Calculated properties

Ta at a Cu site of the [001] Σ5 (310) symmetric tilt grain boundary in θ-CuAl2, Cu substitutional site, 2.5 Å off the boundary plane, 1 solute/0.91 nm²; DFT (r2SCAN) (remark: not checked against measurements; the solute has traded sites with a host atom; the solute relaxes over 1 Å off that site); segregation energy from substitutional solution in the CuAl2 bulk (negative when the solute is bound): -1.26 eV